First-principles data

product complex of the gas-phase protolysis Ir(acac)(CO)2 + PH3 → Ir(PH2)(CO)2 + Hacac, singlet; Hacac: acetylacetone (enol), acac: acetylacetonate by PW6B95-D3(BJ)//ωB97X-D3(BJ) (remark: not checked against measurements) -> enthalpy relative to the separated reactants at 298 K 22.7 kJ/mol
the reactant complex of the gas-phase oxidative addition Mo(CH2CHCHCH2)2 + NH3 → MoH(CH2CHCHCH2)2(NH2), triplet by ωB97M-V//ωB97X-D3(BJ) (remark: not checked against measurements) -> enthalpy relative to the separated reactants at 298 K -88.5 kJ/mol
intermediate in the insertion reaction HfCl₄ + SiHCl → Hf(SiHCl₂)Cl₃ in the gas phase, multiplicity 1, old and new bonds coexisting, off-pathway by ωB97M-V//ωB97X-D3(BJ) (remark: not checked against measurements) -> enthalpy relative to the separated reactants at 298 K -102.0 kJ/mol
pre-reaction complex of the gas-phase protonolysis WOF₄ + CH₃CH(CH₃)OH → WO(CH₃CH(CH₃)O)F₃ + HF, singlet spin state by r2SCAN-D4//ωB97X-D3(BJ) (remark: not checked against measurements) -> enthalpy relative to the separated reactants at 298 K -90.3 kJ/mol
pre-reaction complex of the gas-phase protolysis PtF₆ + CH₃CH₂OH → Pt(CH₃CH₂O)F₅ + HF, on the triplet surface by ωB97M-V//ωB97X-D3(BJ) (remark: not checked against measurements; strong spin-orbit coupling is left out) -> enthalpy relative to the separated reactants at 298 K -177.4 kJ/mol
the product complex of the gas-phase abstraction Ir(Me-amd)(CO)2 + O → Ir(CH3NC(CH3)NCH2)(CO)2 + OH, triplet; Me-amd: N,N'-dimethylacetamidinate by ωB97M-V//ωB97X-D3(BJ) (remark: not checked against measurements) -> enthalpy relative to the separated reactants at 298 K -181.3 kJ/mol
pre-reactive complex for gas-phase ligand exchange between SiH₂(CH₃)₂ and AlH₃ to form SiH₃CH₃ and AlH₂(CH₃), singlet spin state by PW6B95-D3(BJ)//ωB97X-D3(BJ) (remark: not checked against measurements) -> enthalpy relative to the separated reactants at 298 K -39.5 kJ/mol
the product complex of the gas-phase abstraction WF6 + GeH3 → WF5 + GeH3F, doublet by PBE0-D3(BJ)//ωB97X-D3(BJ) (remark: not checked against measurements; strong spin-orbit coupling is left out) -> enthalpy relative to the separated reactants at 298 K -103.9 kJ/mol